Simulation summary

Q: What does r2SCAN give for Eu3SiO5 [P6_3mc]?
A: The mass density is 6.73 g cm⁻³ and the E_coh is 5.97 eV per atom.

Q: What does r2SCAN give for Re2Os5B4 [R-3m]?
A: The mass density is 18.04 g cm⁻³, the energy relative to competing phases is 41 meV atom⁻¹, the E_coh is 7.53 eV per atom and the total DOS at the Fermi energy is 0.32 per eV per atom.